DFT results

gaseous trichlorooxovanadium (VOCl3), O atom (bonded to V), isolated molecule by HSE06 ΔSCF on r2SCAN+rVV10 geometries (remark: its lab check passed, but lacked some of these elements) -> O 1s BE (vs. E_vac, one-point calibration to experiment) 538.59 eV, O 1s binding energy shift relative to O bonded to 2 H in gas-phase H₂O -1.31 eV
amorphous oxide with a metal composition of In:Ga:Zn = 1:2:1, O atom (bonded to 3 In and 1 Ga; 2.78 Å from the defect) at an O vacancy holding two H (charge +2; as one H on metal and a hydroxyl; the missing O was bonded to 2 In, 1 Ga and 1 Zn; nearest metals Zn at 2.0 Å, Ga at 2.1 Å, In at 2.5 Å, In at 2.9 Å and Ga at 3.2 Å) by r2SCAN meta-GGA (remark: such values missed their lab check; a learned potential made the glass) -> ¹⁷O NMR quadrupolar coupling parameter C_Q 1.90 MHz, asymmetry parameter η of the electric field gradient tensor 0.86
clean Ru(0001), C atom (bonded to 3 H and N; one of 2 alike) of intact adsorbed 1,3-dimethylimidazol-2-ylidene, coverage 0.99 per nm² by r2SCAN on r2SCAN+rVV10 geometries -> initial-state Bader charge of C (no core hole) 0.32 e, Bader charge on C in the core-hole state, including the charge of the hole -0.79 e, change in adsorbate Bader electron population from the ground state to the core-hole state (overestimates electron transfer) 0.65
HfCl4 adsorbed on bare α-Al2O3(0001), coverage 0.73 per nm², reacted: split into HfCl3 (on Al and O) and Cl (on Al), 1 Hf-Cl bond opened by rev-vdW-DF2//r2SCAN+rVV10 (remark: not checked against measurements; other products may be lower) -> reactive chemisorption energy, gas-phase reference (negative = exothermic) -4.08 eV
bare C54 TiSi₂(001) surface, reaction HfCp(NMe2)3 → Hf(C5H5)(NMe2)2* + NMe2* (HfCp(NMe2)3 = (cyclopentadienyl)tris(dimethylamido)hafnium), 1.57 nm² cell by RPBE//r2SCAN+rVV10 (remark: r2SCAN+rVV10 missed its lab check on barriers; a higher saddle may lie on the way; other bonds change too; the slab has a lower form) -> energy of the transition state with respect to the separated reactants 0.72 eV, highest energy barrier from a minimum lying on the path itself 0.07 eV
an isolated pair of neutral Rh and Sb atoms, lowest electronic state found, relative to the separate atoms by scalar-relativistic ωB97M-V (remark: not checked against measurements) -> interaction potential at an internuclear distance of 0.35 Å 8785.9 eV, interaction potential at an internuclear distance of 0.4 Å 6055.7 eV, interaction potential at an internuclear distance of 0.45 Å 4371.8 eV, interaction potential at an internuclear distance of 0.5 Å 3254.5 eV, interaction potential at an internuclear distance of 0.6 Å 1857.3 eV, interaction potential at an internuclear distance of 0.7 Å 1065.1 eV
the gas-phase dissociation BCl2Br → BCl2 + Br by CCSD(T)//ωB97X-D3(BJ) (remark: not checked against measurements) -> ΔE_diss(0 K) 4.23 eV
monoclinic HfO2 in P21/c, Au on Hf's site, net spin 0 μB at charge -3 and 1 μB at charge -4 by HSE06 hybrid DFT (remark: it has rearranged away from the named sites; one charge is never the lowest (negative U); from an extrapolated curve; such values missed their lab check) -> ΔE_rel at q = -4, initial geometry q = -3 1.50 eV, Huang–Rhys S of the final charge state -4 after a vertical transition at the geometry of charge state -3 73
Si(111), with one OH on each top Si atom, recoil ejection of H from the surface, kick along the outward normal to the H atom, which has 1 H-O bond to the surface and lies 0.01 Å below the highest atom, 1.15 nm² cell at 0 K, one trajectory after a recoil of 5.394 eV by r2SCAN molecular dynamics -> normal component of the H kinetic energy after 1.76 fs 3.68 eV, normal component of the H kinetic energy after 4.14 fs 1.12 eV, normal component of the H kinetic energy after 9.08 fs 0.28 eV, normal component of the H kinetic energy after 16.5 fs 0.24 eV
clean W(110), surface W atom (bonded to 10 W, and to Si of the adsorbate; level with the adsorbate-free surface's top heavy atom) beside the adsorbed product of the step SiMe3(NMe2) → SiMe3* + NMe2*, coverage 0.88 per nm² by r2SCAN on r2SCAN+rVV10 geometries (remark: the product may have lower forms) -> initial-state Bader charge of W (no core hole) 0.02 e, Bader charge on W in the core-hole state, including the charge of the hole -0.61 e
gaseous VO(OMe)3, name: trimethoxooxovanadium by ωB97M-V//ωB97X-D3(BJ) -> cation energy change on optimisation from the neutral molecule's geometry -0.42 eV, ΔE for anion relaxation from the neutral equilibrium structure -1.06 eV
beta-gallia, As atom occupying an O lattice site (As_{O}), on the O site with 3 Ga neighbours at a mean 1.91 Å, net spin 0 μB at charge +3 and 1 μB at charge +2, in a metastable form at charge +3 by HSE06 hybrid DFT (remark: it has rearranged away from the named sites; one charge is never the lowest (negative U); such energies were too low in their lab check) -> E_opt (vertical), electron photoionization to the conduction band from charge +2 3.64 eV
cubic rocksalt (B1) AlN with 8.33% lanthanum substitution on the cation sublattice, stress-free, one quasi-random Al44La4N48 cell by DFT (PBEsol) (remark: the same calculation in r2SCAN+rVV10 missed its lab check) -> relative energy (wurtzite phase = 0) 343.4 meV per formula unit
clean Cu(111), surface Cu atom (bonded to 9 Cu, and to S of the adsorbate; 0.1 Å above the adsorbate-free surface's top heavy atom) beside intact adsorbed H2S, coverage 1.14 per nm² by PBEsol ΔSCF on r2SCAN+rVV10 geometries -> Cu 2p3/2 core-level binding energy (CLBE, Fermi-level reference, aligned to one measured peak) 932.79 eV, Cu 2p3/2 BE shift from the substrate signal -0.02 eV
reaction Al(C2H5)2(acac)* → Al(C2H5)(acac)* + C2H5* on Al/Ir-terminated IrAl(110), acac: acetylacetonate by optB88-vdW//rev-vdW-DF2 (remark: the same calculation in rev-vdW-DF2 missed its lab check) -> apparent activation barrier, referenced to the gas-phase reactant -1.47 eV
perovskite CaZrO3, (001) film at -3% biaxial strain, space group P21/m, pseudocubic axes a ≤ b by DFT-LDA (remark: not checked against measurements) -> lattice parameter a 3.836 angstrom, unit-cell edge length b 3.836 angstrom, lattice parameter c 4.048 angstrom, formula-unit volume 59.52 Å3, average bond angle at the anions bridging octahedra 142.6 degrees, largest deviation of α, β or γ from 90° 2.1 degrees
amorphous oxide with a metal composition of In:Ga:Zn = 2:1:1, Zn atom (bonded to 4 O; 3.52 Å from the defect) at an O vacancy (charge 0; the missing O was bonded to 2 In, 1 Ga and 1 Zn; nearest metals Zn at 1.4 Å, In at 2.3 Å, In at 2.4 Å, Ga at 2.4 Å and Zn at 3.5 Å) by HSE06 on r2SCAN geometries (remark: such values missed their lab check; a learned potential made the glass; it may ionize in a larger cell) -> ⁶⁷Zn NMR quadrupolar coupling parameter C_Q -22.2 MHz
amorphous In-Zn mixed oxide with a molar In-to-Zn ratio of 1:1, In atom (bonded to 7 O; to 6 O without the defect; 2.81 Å from the defect) at interstitial H (charge -1; as a hydroxyl; nearest metals Zn at 2.4 Å, Zn at 2.5 Å, In at 2.5 Å, In at 2.6 Å and In at 2.7 Å) by LAK on r2SCAN geometries (remark: such values missed their lab check, which had only other elements; a learned potential made the glass; it may ionize in a larger cell; metals trap two of the electrons, and in HSE06 such forms are almost never as stable as charge +1; includes a lasting rearrangement of the glass) -> ¹¹⁵In quadrupole coupling C_Q (eQV_zz/h) -126 MHz
β-Si₃N₄ (0001) facet functionalized with NH₂ at 6.0/nm² and NH at 6.0/nm², surface N atom (bonded to H and Si, and to Zr of the adsorbate; donating an H bond to N; level with the adsorbate-free surface's top heavy atom) beside the adsorbed product of the step N-Zr(C5H5)(NMe2)2* + NH3 → N-Zr(C5H5)(NH2)(NMe2)* + HNMe2 (earlier: ZrCp(NMe2)3 binds at N-H and loses NMe2 as HNMe2), coverage 0.67 per nm² by r2SCAN on r2SCAN+rVV10 geometries (remark: the product may have lower forms) -> initial-state Bader charge of N (no core hole) -1.82 e, Bader charge on N in the core-hole state, including the charge of the hole -1.50 e
P in place of N at the 180° domain wall on (11-20) in wurtzite AlN, the armchair inversion boundary, charge 0, one defect per 107 Å² of wall by PBEsol on r2SCAN+rVV10 geometries (remark: not checked against measurements) -> binding energy of the defect to the domain wall, positive for attraction 0.024 eV, absolute domain-to-domain energy difference of the defect 0.000 eV
gas-phase ligand exchange Cu(Me-amd) + AlH3 → CuH + AlH2(Me-amd), Me-amd: N,N'-dimethylacetamidinate by PW6B95-D3(BJ)//ωB97X-D3(BJ) (remark: not checked against measurements) -> enthalpy of the singlet transition state for step 2 of 2 relative to the separated reactants at 298 K -225.5 kJ mol⁻¹
the aqueous equilibrium [MoOF(OH)2(H2O)2] + HF ⇌ [MoOF2(OH)(H2O)2] + H2O by r2SCAN-D4/SMD//B3LYP-D4 with 12 explicit outer waters (remark: not checked against measurements, and ωB97M-V/SMD's mean absolute error on binding constants is 1.8 log units) -> log Keq at 25 °C 2.0
gaseous NCl2Br, name: bromodichloroamine by ωB97M-V//ωB97X-D3(BJ) -> relative bromine 4p contribution to the extra electron's molecular orbital (MO) in the highly stretched anion 90 %, relative nitrogen 2p contribution to the extra electron's molecular orbital (MO) in the highly stretched anion 5 %, root-mean-square radius of the extra electron's orbital in the much stretched anion 1.5 Å
gaseous dicobalt octacarbonyl (Co2(CO)8), O atom (bonded to C; O-C 1.16 Å; one of 2 alike), isolated molecule by r2SCAN ΔSCF on r2SCAN+rVV10 geometries -> O 1s BE (vs. E_vac, one-point calibration to experiment) 538.81 eV, O 1s binding energy shift relative to O bonded to 2 H in gas-phase H₂O -1.09 eV, initial-state contribution to the O 1s core-level shift relative to O bonded to 2 H in gas-phase H₂O 1.77 eV, O 1s final-state shift (screening part only) vs. O bonded to 2 H in H₂O(g) -2.86 eV